First-principles data

Calculations on rammelsbergite (nickel diarsenide) (Pnnm, no. 58) with PBE yield a formation energy per atom of -0.3 eV/atom.
With r2SCAN, we obtain for Sr2CeO4 (distrontium cerate) (Pbam, no. 55) a formation energy per atom of -3.3 eV/atom.
Calculations on Cs2O2Zn (I4/mmm, no. 139) with r2SCAN yield a formation energy per atom of -1.4 eV/atom.
Calculations on Be3Te2I2 (P-4m2) with r2SCAN+rVV10 yield a formation energy per atom of -0.5 eV/atom.
Calculations on WZr (Pm-3m, no. 221) with PBE yield a formation energy per atom of 0.2 eV/atom.
Calculations on B9C2N7Rb2 (Amm2, no. 38) with r2SCAN yield a formation energy per atom of -1.1 eV/atom.
Calculations on Hf4NaP5 (C2/m, no. 12) with r2SCAN yield a formation energy per atom of -1.2 eV/atom.
With r2SCAN, we obtain for K2NiF4-type rubidium tetrafluorozincate (I4/mmm, no. 139) a formation energy per atom of -2.9 eV/atom.
With rev-vdW-DF2, we obtain for Br6CaTi (R3, no. 146) a formation energy per atom of -1.5 eV/atom.
Calculations on MoSiB (Cmcm) with PBE yield a formation energy per atom of -0.3 eV/atom.
Calculations on Hf2HgS6Ti (R-3, no. 148) with r2SCAN+rVV10 yield a formation energy per atom of -1.4 eV/atom.
Calculations on PtRhSb (Pnma, no. 62) with r2SCAN yield a formation energy per atom of -0.3 eV/atom.
Calculations on LaNiSi (I41md, no. 109) with r2SCAN+rVV10 yield a formation energy per atom of -0.7 eV/atom.
Calculations on YSbSe (Imm2) (no spin) with r2SCAN+rVV10 yield a formation energy per atom of -1.5 eV/atom.
With r2SCAN, we obtain for Y6Pd7 (R-3) a formation energy per atom of -0.9 eV/atom.
Calculations on Cs8O9Sb2 (P-1, no. 2) with r2SCAN yield a formation energy per atom of -1.6 eV/atom.